{"formula": "Na2HgSiS2Se2", "sg": "Fmm2", "xc": "PET-OMAD-S (machine-learned potential)", "ΔHf [eV/atom]": -0.70}
{"formula": "CdHgS2", "sg": "Pmc21", "xc": "MACE-MPA-0 (machine-learned potential)", "ΔHf [eV/atom]": -0.39}
{"formula": "ordered Al0.5In0.5P0.25As0.75", "sg": "No. 12", "xc": "HSE06", "ΔHf [eV/atom]": -0.15}
{"formula": "AlNbO4 (aluminum niobium oxide)", "sg": "No. 65", "xc": "PBEsol", "ΔHf [eV/atom]": -2.89}
{"formula": "Mo-Rh-Ni compound Mo2Rh3Ni", "sg": "No. 187", "xc": "PET-OMat-S (machine-learned potential)", "ΔHf [eV/atom]": -0.08}
{"formula": "hexagonal Cr2N", "xc": "RPA@r2SCAN", "ΔHf [eV/atom]": -0.39, "experiment": "formation enthalpy -30.8 kcal/mol (298.15 K, combustion calorimetry)"}
{"formula": "Sc4InGaN6 (scandium indium gallium nitride)", "sg": "No. 12", "xc": "r2SCAN", "ΔHf [eV/atom]": -1.43}
{"formula": "BaAs3 (barium arsenide)", "sg": "No. 14", "xc": "r2SCAN", "ΔHf [eV/atom]": -0.77}
{"formula": "Y4BNS2", "sg": "No. 10", "xc": "PET-OMat-S (machine-learned potential)", "ΔHf [eV/atom]": -1.52}
{"formula": "MgCdHgS3 (magnesium cadmium mercury sulfide)", "sg": "No. 156", "xc": "WC", "remark": "doubtful: it includes the strain energy of another functional's geometry", "ΔHf [eV/atom]": -0.75}
{"formula": "Ir-Rh-Ag-Ga compound IrRhAgGa", "sg": "No. 216", "xc": "MS2", "remark": "doubtful: it includes the strain energy of another functional's geometry", "ΔHf [eV/atom]": -0.02}
{"formula": "ordered Y2NBr0.5Cl2.5", "sg": "No. 8", "xc": "r2SCAN+D3(BJ)-ATM", "ΔHf [eV/atom]": -2.49}
{"formula": "Sr4MgS5 (strontium magnesium sulfide)", "sg": "No. 139", "xc": "SOGGA11", "ΔHf [eV/atom]": -1.73}
{"formula": "CaLa2AlO (calcium lanthanum aluminum oxide)", "sg": "No. 123", "xc": "LDA", "ΔHf [eV/atom]": -1.48}
{"formula": "Ge4SnSi2C", "sg": "No. 6", "xc": "r2SCAN+SOC", "ΔHf [eV/atom]": 0.40}
{"formula": "W3VCN3", "sg": "No. 38", "xc": "PBEsol", "ΔHf [eV/atom]": -0.57}